Computed values

α-AlF3(01-12) at its fivefold site, top Al atom (originally bonded to 5 F) carrying 1 CH3 (the surface has 1 F fewer), 1.92 nm² cell / r²SCAN+rVV10 (remark: a state may be metastable) / Bader charge of the Al atom: 2.59 e / total Bader charge of the ligands: -0.75 e / outward displacement of the Al atom: 0.40 Å / length of the Al atom's shortest bond to the surface: 1.81 Å / number of the Al atom's remaining bonds to the surface: 5
α-Al2O3(0001) slab with a fluorinated surface holding 15.3 F per nm², top Al atom (originally bonded to 3 O and 3 F) carrying 1 OiPr (the surface has 1 F fewer), cell area 1.37 nm² / r²SCAN+rVV10 / Bader charge of the Al atom: 2.61 e / total Bader charge of the ligands: -0.81 e / outward displacement of the Al atom: 0.05 Å / length of the Al atom's shortest bond to the surface: 1.77 Å / number of the Al atom's remaining bonds to the surface: 5